Simulation summary

Sr5BaAs3 in P-1, no. 2 by DFT (r2SCAN) -> magnetic moment per atom 0.00 μB per atom
Y4Ge in I41/amd by DFT (r2SCAN) -> volume per atom 31.0 Å3/atom